Crystal, Case, Theory, Remark, Result
Ni(PF3)4* ⟶ Ni(PF3)3* + PF3* on Al/Ni-terminated NiAl(110) with a CH3 areal density of 2.4 per nm², simulation cell of 1.64 nm² in the surface plane, harmonic transition-state theory on optB88-vdW//rev-vdW-DF2, "the same calculation in rev-vdW-DF2 missed its lab check on clean surfaces' barriers; may be too fast, as any rise to the separated fragments isn't counted", "log10 of the forward rate constant in s⁻¹ (200 °C) 1.6; log10 of the forward rate constant in s⁻¹ (300 °C) 3.7; log10 of the forward rate constant in s⁻¹ (400 °C) 5.2; log10 of the reaction probability per collision from the gas (300 °C, if the layer doesn't block it) -7.9"
"Si3H8* → SiH3SiH2* + SiH3* on F-precovered, Si-terminated Mo3Si(110) (14.8 F/nm²)", simulation cell of 1.35 nm² in the surface plane, harmonic transition-state theory on optB88-vdW//rev-vdW-DF2, "the same calculation in rev-vdW-DF2 missed its lab check on clean surfaces' barriers; the surface itself rearranges; the layer rearranges into a lower form than its reference; it may split as it lands; the layer has a lower arrangement that the search missed; counts from the reactant's rearranged layer; the top may be too high, as its layer is in a higher form than the reactant's; may include a further rebuilding of the surface; the barrier may be too low, as DFT didn't follow the whole path; an earlier saddle may be higher", log10 of the forward rate constant in s⁻¹ (200 °C) -23.9; log10 of the forward rate constant in s⁻¹ (300 °C) -17.9; log10 of the forward rate constant in s⁻¹ (400 °C) -13.7
the reaction MoO2(acac)2* → MoO2(acac)* + acac* on Mo(110) precovered with 1.7 acac per nm², "1.75 nm² cell, acac: acetylacetonate", harmonic transition-state theory on RPBE//rev-vdW-DF2, "the layer rearranges into a higher form than its reference, and a lower one may exist; the search may have missed a lower arrangement of the layer; may be too fast, as any rise to the separated fragments isn't counted", "log10 of the forward rate constant in s⁻¹ (200 °C) 3.7; log10 of the forward rate constant in s⁻¹ (300 °C) 5.4; log10 of the forward rate constant in s⁻¹ (400 °C) 6.5; log10 of the reaction probability per collision from the gas (300 °C, if the layer doesn't block it) -6.8"
the reaction HCOOH* → CHOH* + O* on Rh(211) precovered with 9.4 CO per nm², 1.07 nm² cell, harmonic transition-state theory on r²SCAN+rVV10//rev-vdW-DF2, "the same calculation in rev-vdW-DF2 missed its lab check on clean surfaces' barriers; the barrier may be too high, as the path starts above the reactants' lowest state; the slab's lower magnetic state isn't used", "log10 of the forward rate constant in s⁻¹ (200 °C) -8.6; log10 of the forward rate constant in s⁻¹ (300 °C) -5.0; log10 of the forward rate constant in s⁻¹ (400 °C) -2.5; log10 of the backward rate constant in s⁻¹ (300 °C, per site at unit coverages) 4.3; log10 of the reaction probability per collision from the gas (300 °C, if the layer doesn't block it) -13.2"
SiF3* → SiF2* + F* on Ir(100), -, harmonic transition-state theory on optB88-vdW//rev-vdW-DF2, the same calculation in rev-vdW-DF2 missed its lab check on barriers, "log10 of the forward rate constant in s⁻¹ (200 °C) -0.9; log10 of the forward rate constant in s⁻¹ (300 °C) 1.4; log10 of the forward rate constant in s⁻¹ (400 °C) 3.1; log10 of the backward rate constant in s⁻¹ (300 °C, per site at unit coverages) 8.5"
reaction Ru(CH2CHCHCH2)(PhEt)* → Ru(CH2CHCHCH2)* + PhEt* on Ru(0001) precovered with 7.5 CO per nm², "1.59 nm² cell, PhEt: ethylbenzene", harmonic transition-state theory on optB88-vdW//rev-vdW-DF2, "the same calculation in rev-vdW-DF2 missed its lab check on clean surfaces' barriers; an adsorbate's ring lies on the surface, and has nearly left its metal; an adsorbed state may be short-lived; may be too fast, as any rise to the separated fragments isn't counted", log10 of the forward rate constant in s⁻¹ (200 °C) 7.6; log10 of the forward rate constant in s⁻¹ (300 °C) 8.7; log10 of the forward rate constant in s⁻¹ (400 °C) 9.4
reaction Al(CH3CH(CH2)CH3)3* → Al(CH3CH(CH2)CH3)2* + CH3CH(CH2)CH3* on Al-terminated θ-CuAl2(001) precovered with 1.6 hfac per nm², "1.83 nm² cell, hfac: hexafluoroacetylacetonate", harmonic transition-state theory on optB88-vdW//rev-vdW-DF2, "the same calculation in rev-vdW-DF2 missed its lab check on clean surfaces' barriers; the surface itself rearranges; it may split as it lands; the barrier may be far too high, as the top wasn't joined to the reactant; no saddle, as the path falls straight to the products; may be too fast, as any rise to the separated fragments isn't counted", log10 of the forward rate constant in s⁻¹ (200 °C) 4.8; log10 of the forward rate constant in s⁻¹ (300 °C) 5.7; log10 of the forward rate constant in s⁻¹ (400 °C) 6.4
the reaction Hf(NH)F2* → HfNF2* + H* on Hf/N-terminated HfN(100), -, harmonic transition-state theory on r²SCAN+rVV10//rev-vdW-DF2, "the same calculation in rev-vdW-DF2 missed its lab check on barriers; the barrier may be too low, as DFT didn't follow the whole path", "log10 of the forward rate constant in s⁻¹ (200 °C) 3.4; log10 of the forward rate constant in s⁻¹ (300 °C) 4.9; log10 of the forward rate constant in s⁻¹ (400 °C) 6.0; log10 of the backward rate constant in s⁻¹ (300 °C, per site at unit coverages) 4.2"
cleavage of CH3CH2CH3* into CH3CH2CH2* and H* on Al/Cu-terminated η2-CuAl(001) (setting with b shortest and a longest), -, harmonic transition-state theory on RPBE//rev-vdW-DF2, "the reactant is unbound in this method, so this means little", log10 of the forward rate constant in s⁻¹ (200 °C) -2.7; log10 of the forward rate constant in s⁻¹ (300 °C) -0.1; log10 of the forward rate constant in s⁻¹ (400 °C) 1.6
"Al(CH3)ClF(a) → AlClF(a) + CH3(a), RuAl(110), Al/Ru termination", -, harmonic transition-state theory on rev-vdW-DF2, this method missed its lab check on barriers, "log10 of the forward rate constant in s⁻¹ (200 °C) 10.6; log10 of the forward rate constant in s⁻¹ (300 °C) 10.9; log10 of the forward rate constant in s⁻¹ (400 °C) 11.2; log10 of the backward rate constant in s⁻¹ (300 °C, per site at unit coverages) 10.0; log10 of the reaction probability per collision from the gas (300 °C) 0.0"